DFT results

Crystal	Space group	Case	Theory	Remark	Result
F in-diffusion at θ-CuAl2(001) (Al termination)	-	the most weakly bound atom of an adsorbed layer of 5.5 F atoms/nm² (4 per cell), with the others left on the surface, from its most stable site up to 2.15 Å deep to that 2.15 to 5 Å deep	r²SCAN+rVV10 on rescaled rev-vdW-DF2 geometries	not checked against measurements; not the effective barrier, as the route passes a lower minimum that would trap the atom	energy of the saddle point relative to the starting site (without zero-point energy) 1.78 eV
(Ga + P)-doped rutile TiO2 (16-f.u. cell, Ti sites substituted with 1 Ga and 1 P)	-	lowest arrangement found, stress-free, space group P1	HSE06 on r²SCAN+rVV10 geometries	not checked against measurements; the rutile cell can't hold a distortion that may lower it	theoretical band gap 3.56 eV
cubic scandium sesquioxide	No. 206	O vacancy defect paired with Al on the Sc site, charge 0, on the Sc site with 6 O at 2.12 Å	r2SCAN	such values missed their lab check, which had only other elements	initial-state Sc 2p binding-energy shift from the perfect crystal (one atom 2.5 Å from the defect's centre, the lower in value of 2 sorts there) -0.35 eV; initial-state Sc 2p binding-energy shift from the perfect crystal (one atom 2.5 Å from the defect's centre, the higher in value of 2 sorts there) -0.28 eV; initial-state Sc 2p binding-energy shift from the perfect crystal (one atom 2.9 Å from the defect's centre) -0.11 eV; initial-state Sc 2p binding-energy shift from the perfect crystal (one atom 3.4 Å from the defect's centre) 0.04 eV; initial-state Sc 2p binding-energy shift from the perfect crystal (one atom 3.9 Å from the defect's centre) 0.07 eV; initial-state Sc 2p binding-energy shift from the perfect crystal (mean over 2 atoms 4.0 Å from the defect's centre, the lower in value of 2 sorts there) 0.01 eV
reaction ScBr3* + SiH3* → ScBr2* + SiH3Br* on Sc/Si-terminated ScSi(010) (axes c < a < b)	-	-	r²SCAN+rVV10//rev-vdW-DF2	the same calculation in rev-vdW-DF2 missed its lab check; no saddle, and the path may rise further	energy of the proposed path's top above the separately adsorbed reactants 2.05 eV